Calculated properties

| Formula | Case | Method | Remark | Result |
|---|---|---|---|---|
| threefold-coordinated Ge atom with one dangling bond and three Ge neighbours, near the interface between GeO₂ and Ge(001) | 0.9 Å into the Ge from interface 1, total charge 0, reaction: Ge• + H2O → Ge-OH + H | HISS | one path at one site in one model; the bonds that change differ from those named; the released atom ends up bonded, not free; an end point may not be fully relaxed; may include a change elsewhere in the stack; more than one step, with one saddle converged; the path dips below its end; not checked against measurements | back-reaction barrier, E_b,rev 0.52 eV |
| Ga dangling bond (back-bonds to two As and one O) near Al₂O₃ on In₀.₅Ga₀.₅As(001) with a cation-terminated surface | 0.5 Å into the In0.5Ga0.5As from interface 1, the upper cation-terminated (001) face of In0.5Ga0.5As against Al2O3, total charge 0, reaction: among the atoms of Ga-H + HCl, a step that breaks Cl-H and forms In-Cl, Al-O and H-H | RPBE | one path at one site in one model; a more direct path may be much lower; the H2 is bound to the site; the products have a lower arrangement; no saddle lies above both ends; not checked against measurements | back-reaction barrier, E_b,rev 0.12 eV |
| hydrogen-terminated 4H-SiC(0001) surface | reaction SiH4(g) + H* → SiH3* + H2(g) (exchange with a surface group; the molecule's Si atom gives one of its own H atoms to the leaving group, and takes the surface's) at a surface Si atom, 0.98 nm² supercell | HSE06-D3(BJ)//r2SCAN+rVV10 | not checked against measurements; the path's product lies well above the lowest | backward barrier from the adsorbed products 0.60 eV |
| an O vacancy near the interface of SiO2 on the polar faces of 4H-SiC | 5.2 Å into the amorphous SiO2 from interface 1, the Si face, (0001), of 4H-SiC against SiO2, total charge 0, reaction: Si-Si + a free H atom → Si• + H-Si, or a bridge of H | r2SCAN meta-GGA | one path at one site in one model; more than one step, with one saddle converged; not checked against measurements | back-reaction barrier, E_b,rev 1.96 eV |
| O(2×2)/Ru(0001) (θ = 0.25 ML, hcp hollow) | reaction Ti(NMe2)4 → Ti(NMe2)3* + NMe2* (dissociative adsorption), 1.01 nm² supercell | r2SCAN+rVV10 | this method missed its lab check on barriers; a higher saddle may lie on the way; crowded by its periodic images; other bonds change too; the saddle covers only a later part of the step; the saddle covers only part of the step | reverse barrier height E_b,rev 0.16 eV |
| missing O atom near the interface of an Al₂SiO₅ film on GaN(0001) | 3.0 Å into the amorphous Al2SiO5 from interface 1, the Ga face, (0001), of GaN against Al2SiO5, total charge +1, reaction: H in the O vacancy → the vacancy + H on a nearby anion | r2SCAN meta-GGA | one path at one site in one model; the products have a lower arrangement; not checked against measurements | back-reaction barrier, E_b,rev 0.82 eV; E_FS − E_IS 1.17 eV |
| O vacancy near the o-Hf₀.₅Zr₀.₅O₂(100)/a-SiO₂ interface | 0.6 Å into the amorphous SiO2 from interface 1, total charge +2, reaction: H in the O vacancy + H on a nearby anion → the vacancy + H2 | r2SCAN meta-GGA | one path at one site in one model; the climb out of an intermediate well exceeds this barrier; more than one step, with one saddle converged; the products have a lower arrangement; not checked against measurements | back-reaction barrier, E_b,rev 0.59 eV |
| Ge dangling bond back-bonded to three Si atoms near the SiO₂/relaxed Si₀.₇₅Ge₀.₂₅(001) interface | 0.5 Å into the Si0.75Ge0.25 from interface 2, total charge 0, reaction: Ge• + H2O → Ge-OH + H | r2SCAN+rVV10 | one path at one site in one model; the released atom ends up bonded, not free; not checked against measurements | back-reaction barrier, E_b,rev 0.67 eV |
| O vacancy near the interface of SiO₂ deposited on the polar faces of GaN | 3.0 Å into the amorphous SiO2 from interface 1, the Ga face, (0001), of GaN against SiO2, total charge 0, reaction: among the atoms of Si-Si + a free H atom, a step that breaks Ga-O and forms Si-H | r2SCAN+rVV10 | one path at one site in one model; a more direct path may be much lower; a doubtful saddle; no saddle lies above both ends; not checked against measurements | back-reaction barrier, E_b,rev 0.61 eV |
| (100) surface of Si₀.₅Ge₀.₅ in the 2×1 reconstruction with one H at each end of every dimer | etch step (*Si)Ge(OH)3 + H2O(g) + H2O(g) → *SiH + Ge(OH)4(g) + H2O(g) (H2O breaking the last Ge-Si back bond, with a second H2O as the proton's relay; once the site has reacted with 2 H2O), reaction site: Ge, initial bonds to O: 1.78, 1.79 and 1.80 Å, to Si: 2.40 Å, bond broken: 2.40 Å, cell area: 1.22 nm² | RPBE//r2SCAN+rVV10 | r2SCAN+rVV10 missed its lab check on barriers; may include the relief of strain in an etched pit; one random arrangement of the alloy; the relay never takes the proton | backward barrier from the surface-bound products 2.10 eV |
| near-interface trivalent silicon (two Si back bonds, one O back bond), HfO₂/SiO₂ bilayer on Si(001) | 0.6 Å into the Si from interface 1, the upper (001) face of Si against SiO2, total charge +1, reaction: Si-H → bare Si + H in a nearby bond | HISS | one path at one site in one model; the products have a lower arrangement; the same calculation in HSE06 missed its lab check | back-reaction barrier, E_b,rev 0.68 eV |
| Si(100)-(2×1), with one H on each dimer atom | reaction Si-H* + SiH3Me → Si-SiH2Me* + H2 (ligand exchange on a hydrogen-ended surface), 1.18 nm² cell | RPBE//r2SCAN+rVV10 | not checked against measurements; a lower path may exist; a state may be no true minimum | backward activation energy from the adsorbed product complex 2.57 eV |
| amorphous Si3N4 with 4.3 NH2 and 4.3 NH per nm² | etch step (*N)2(*NH)Si(NH2) + HF(g) + NH3(g) → (*N)2SiF(NH2)···*NH2 + NH3(g) (HF adding across the Si-N back bond (to *NH), with NH3 as the proton's relay), at the Si that starts bonded to N at 1.71, N at 1.71, N at 1.81 and N at 1.85 Å, 1.16 nm² cell | rev-vdW-DF2//r2SCAN+rVV10 | r2SCAN+rVV10 missed its lab check on barriers; a higher saddle may lie on the way; a lower path may exist; its edge-sharing tetrahedra may be unusually reactive; one patch of a glass that a learned potential made; one site of one small amorphous model; other bonds change too; the saddle covers only a later part of the step; the saddle covers only part of the step; the surface is metastable, as it has a lower form | backward barrier from the surface-bound products 2.67 eV |
| oxygen vacancy (V_O) in the vicinity of the HfO₂/Si(001) interface | 1.1 Å into the amorphous HfO2 from interface 1, the upper (001) face of Si against HfO2, total charge 0, reaction: the O vacancy + H2 → 2 H on its cations | HSE06 hybrid DFT | one path at one site in one model; the bonds that change differ from those named; an end point may not be fully relaxed; more than one step, with one saddle converged; the path dips below its end; not checked against measurements | back-reaction barrier, E_b,rev 1.06 eV |
| amorphous SiO₂ with a surface OH concentration of 4.1 × 10¹⁴ cm⁻² | etch step (*O)SiF3 + HF(g) + MeOH(g) → *OH + CH3OH(g) + SiF4(g) (HF breaking the last Si-O back bond, with MeOH as the proton's relay; once the site has reacted with 2 HF), reaction site: Si, initial bonds to F: 1.56, 1.57 and 1.57 Å, to O: 1.60 Å, bond broken: 1.60 Å, cell area: 1.45 nm² | HSE06-D3(BJ)//r2SCAN+rVV10 with a ωB97M-V cluster correction | r2SCAN+rVV10 missed its lab check on barriers; a higher saddle may lie on the way; a lower path may exist; one patch of a glass that a learned potential made; one site of one small amorphous model; the saddle covers only a later part of the step; the saddle covers only part of the step; the surface is metastable, as it has a lower form | E_a,rev (from an intermediate) 0.59 eV |
| unmodified (-111) face of monoclinic-phase HfO₂ | etch step *OH + *OH → *O + H2O(g) (H2O forming from OH and a neighbouring OH; once the site has reacted with 2 HF), 1.31 nm² supercell | RPBE//r2SCAN+rVV10 | not checked against measurements; a higher saddle may lie on the way; the initial surface may have a lower form; the reference surface relaxed to a lower form; the saddle covers only a later part of the step; the saddle covers only part of the step | backward barrier from the adsorbed product state 0.43 eV |